Q: What does r2SCAN with spin–orbit coupling give for HfCo2RuB [P4/mmm, No. 123]?
A: The cobalt orbital moment m_orb for S ∥ c is 0.018 μ_B, the boron orbital moment m_orb for S ∥ c is -0.003 μ_B and the m_orb(B) for M ∥ a is 0.001 μ_B.

Task: estimate the r2SCAN with spin–orbit coupling result for Sc2MgFeC [P4/mmm].
Answer: iron orbital moment m_orb for S ∥ c 0.054 μ_B and m_orb(Fe) for M ∥ a 0.026 μ_B

Task: estimate the r2SCAN with spin–orbit coupling result for MnPd3Al4 [P4/mmm, No. 123].
Answer: manganese orbital moment m_orb for S ∥ c 0.021 μ_B and m_orb(Mn) for M ∥ a 0.009 μ_B

Q: What does r2SCAN with spin–orbit coupling give for Y2VIr4Si3 [P-4m2, No. 115]?
A: The yttrium orbital moment m_orb for S ∥ c is -0.026 μ_B, the vanadium orbital moment m_orb for S ∥ c is -0.041 μ_B, the orbital magnetic moment of yttrium with spins along [110] is -0.006 μ_B and the orbital magnetic moment of vanadium with spins along [110] is -0.075 μ_B.

Q: What does r2SCAN with spin–orbit coupling give for Tl2MnCl2F2 [I4/mmm]?
A: The manganese orbital moment m_orb for S ∥ c is 0.002 μ_B and the orbital magnetic moment of manganese with spins along [1 −1 0] is 0.003 μ_B.

Q: What does r2SCAN with spin–orbit coupling give for NiPdPt2 [P4/mmm, No. 123]?
A: The nickel orbital moment m_orb for S ∥ c is 0.019 μ_B, the palladium orbital moment m_orb for S ∥ c is 0.025 μ_B, the platinum orbital moment m_orb for S ∥ c is 0.088 μ_B, the m_orb(Ni) for M ∥ a is -0.003 μ_B, the m_orb(Pd) for M ∥ a is -0.005 μ_B and the m_orb(Pt) for M ∥ a is 0.124 μ_B.

Q: What does r2SCAN with spin–orbit coupling give for TaNi8 [I4/mmm]?
A: The tantalum orbital moment m_orb for S ∥ c is -0.005 μ_B.

Q: What does r2SCAN with spin–orbit coupling give for V3FePd12 [P4/mmm, No. 123]?
A: The iron orbital moment m_orb for S ∥ c is 0.062 μ_B and the m_orb(Fe) for M ∥ a is 0.058 μ_B.

Task: estimate the r2SCAN with spin–orbit coupling result for NbCoRu2 [Amm2, No. 38].
Answer: cobalt orbital moment m_orb for S ∥ c 0.076 μ_B

Task: estimate the r2SCAN with spin–orbit coupling result for CaMnN2 [Pnma].
Answer: manganese orbital moment m_orb for S ∥ c 0.001 μ_B and orbital moment μ_L of Mn for b-axis magnetisation -0.005 μ_B

Task: estimate the r2SCAN with spin–orbit coupling result for Hf3Mn2Ru [Cmmm].
Answer: ruthenium orbital moment m_orb for S ∥ c -0.002 μ_B and m_orb(Ru) for M ∥ a -0.002 μ_B

Task: estimate the r2SCAN with spin–orbit coupling result for Zr2FeRu5B2 [P4/mbm].
Answer: m_orb(Fe) for M ∥ a 0.058 μ_B

Task: estimate the r2SCAN with spin–orbit coupling result for MnTe6O13 [R-3].
Answer: manganese orbital moment m_orb for S ∥ c 0.001 μ_B and m_orb(Mn) for M ∥ a 0.003 μ_B

Task: estimate the r2SCAN with spin–orbit coupling result for Hf2VAl3 [P6_3/mmc, No. 194].
Answer: hafnium orbital moment m_orb for S ∥ c -0.031 μ_B and m_orb(Hf) for M ∥ a -0.035 μ_B

Task: estimate the r2SCAN with spin–orbit coupling result for Ce2Fe17C3 [R-3m, No. 166].
Answer: carbon orbital moment m_orb for S ∥ c -0.006 μ_B and m_orb(C) for M ∥ a -0.006 μ_B

Task: estimate the r2SCAN with spin–orbit coupling result for NbVPt2 [Cmmm].
Answer: local orbital moment on V with [1 0.52 0] as the spin quantisation axis 0.014 μ_B and local orbital moment on V with [1 −0.93 0] as the spin quantisation axis -0.003 μ_B

Q: What does r2SCAN with spin–orbit coupling give for Fe4CoIr7 [P-3m1]?
A: The m_orb(Co) for M ∥ a is 0.056 μ_B.

Task: estimate the r2SCAN with spin–orbit coupling result for MgZrTi [Cmcm].
Answer: local orbital moment on Ti with [1 −0.02 0] as the spin quantisation axis -0.012 μ_B and orbital magnetic moment of titanium with spins along [140] -0.019 μ_B

Task: estimate the r2SCAN with spin–orbit coupling result for Fe5B2 [Cmmm, No. 65].
Answer: m_orb(B) for M ∥ a -0.003 μ_B and boron orbital moment m_orb for S ∥ c -0.002 μ_B

Task: estimate the r2SCAN with spin–orbit coupling result for Ti2Ni9Ru [P4/mmm, No. 123].
Answer: ruthenium orbital moment m_orb for S ∥ c 0.079 μ_B and m_orb(Ru) for M ∥ a 0.072 μ_B

Task: estimate the r2SCAN with spin–orbit coupling result for YFeC2 [Amm2, No. 38].
Answer: m_orb(Fe) for M ∥ a 0.023 μ_B and iron orbital moment m_orb for S ∥ c 0.038 μ_B

Task: estimate the r2SCAN with spin–orbit coupling result for Hf2FeCo3 [R-3m, No. 166].
Answer: hafnium orbital moment m_orb for S ∥ c -0.037 μ_B and m_orb(Hf) for M ∥ a -0.036 μ_B

Task: estimate the r2SCAN with spin–orbit coupling result for NbCoIrZn [F-43m, No. 216].
Answer: orbital moment μ_L of Co for b-axis magnetisation 0.045 μ_B, orbital moment μ_L of Ir for b-axis magnetisation 0.030 μ_B, m_orb(Co) for M ∥ a 0.040 μ_B and m_orb(Ir) for M ∥ a 0.015 μ_B

Task: estimate the r2SCAN with spin–orbit coupling result for NiPd2Cu [R-3m, No. 166].
Answer: m_orb(Pd) for M ∥ a 0.018 μ_B

Q: What does r2SCAN with spin–orbit coupling give for MnPt15In4 [P4/mmm, No. 123]?
A: The manganese orbital moment m_orb for S ∥ c is 0.029 μ_B and the m_orb(Mn) for M ∥ a is 0.031 μ_B.

Task: estimate the r2SCAN with spin–orbit coupling result for MnAsTe4 [P2/m, No. 10].
Answer: local orbital moment on Mn with [1 0 0.62] as the spin quantisation axis 0.074 μ_B, local orbital moment on As with [1 0 0.62] as the spin quantisation axis -0.003 μ_B and orbital moment μ_L of As for b-axis magnetisation -0.002 μ_B

Task: estimate the r2SCAN with spin–orbit coupling result for Ni3RhPt3 [R-3, No. 148].
Answer: nickel orbital moment m_orb for S ∥ c 0.031 μ_B, rhodium orbital moment m_orb for S ∥ c 0.053 μ_B, platinum orbital moment m_orb for S ∥ c 0.100 μ_B, m_orb(Ni) for M ∥ a 0.038 μ_B, m_orb(Rh) for M ∥ a 0.047 μ_B and m_orb(Pt) for M ∥ a 0.097 μ_B

Q: What does r2SCAN with spin–orbit coupling give for YMnPd6 [P4/mmm, No. 123]?
A: The manganese orbital moment m_orb for S ∥ c is 0.013 μ_B and the m_orb(Mn) for M ∥ a is 0.014 μ_B.

Q: What does r2SCAN with spin–orbit coupling give for Hf6Co5Ir [Immm]?
A: The iridium orbital moment m_orb for S ∥ c is 0.040 μ_B and the m_orb(Ir) for M ∥ a is 0.038 μ_B.

Task: estimate the r2SCAN with spin–orbit coupling result for MnRhCuZn [I-4m2, No. 119].
Answer: manganese orbital moment m_orb for S ∥ c 0.017 μ_B and m_orb(Mn) for M ∥ a 0.020 μ_B

Q: What does r2SCAN with spin–orbit coupling give for MnNiPd3 [Cmcm]?
A: The orbital moment μ_L of Mn for b-axis magnetisation is 0.016 μ_B, the manganese orbital moment m_orb for S ∥ c is 0.014 μ_B and the nickel orbital moment m_orb for S ∥ c is 0.071 μ_B.

Task: estimate the r2SCAN with spin–orbit coupling result for Hf2FeGa3 [P6_3/mmc, No. 194].
Answer: hafnium orbital moment m_orb for S ∥ c -0.011 μ_B, m_orb(Hf) for M ∥ a -0.002 μ_B and m_orb(Fe) for M ∥ a 0.085 μ_B